interstitial N in the Ta(110) subsurface, N: 1.6 at./nm², strongest-binding site ≤ 2.15 Å deep by r2SCAN+rVV10 on rescaled rev-vdW-DF2 geometries (remark: the same calculation in rev-vdW-DF2 missed its lab check on pure metals) => reaction energy ΔE for NH$_{3}$(g) → absorbed N + 3/2 H$_{2}$(g) (ΔE < 0 exothermic) -1.69 eV, ΔE relative to on-surface N 0.64 eV
C at a subsurface interstitial site of the Al/Sc-terminated Al$_{3}$Sc(111) surface, C: 1.1 at./nm², strongest-binding site ≤ 2.15 Å deep by rev-vdW-DF2 (remark: this method missed its lab check on pure metals) => carbon absorption energy from CH$_{4}$ gas with release of 2 H$_{2}$ to the gas phase (positive = endothermic) 1.34 eV, ΔE relative to on-surface C -0.52 eV
interstitial N in the Mo(111) subsurface, N: 1.9 at./nm², strongest-binding site ≤ 2.15 Å deep by rev-vdW-DF2 (remark: this method missed its lab check on pure metals) => reaction energy ΔE for NH$_{3}$(g) → absorbed N + 3/2 H$_{2}$(g) (ΔE < 0 exothermic) 0.89 eV, ΔE relative to on-surface N 1.63 eV
subsurface interstitial H under the Ru(10-10) surface, 1.4 H atoms/nm², most stable site up to 2.15 Å deep by RPBE on rescaled rev-vdW-DF2 geometries (remark: the same calculation in rev-vdW-DF2 missed its lab check on pure metals) => H solution energy relative to half a gas-phase H$_{2}$ molecule (negative if exothermic) 0.57 eV, ΔE relative to on-surface H 0.99 eV